First-principles data

Q: What does r2SCAN give for the (01$\bar{1}$5) face of Cd$_{2}$Li$_{2}$O$_{3}$ [R$\bar{3}$m, No. 166]?
A: The surface energy is 0.7 J/m².

Task: estimate the r²SCAN+rVV10 result for NaSbSe$_{2}$ [R$\bar{3}$m, No. 166].
Answer: energy of formation -0.7 eV per atom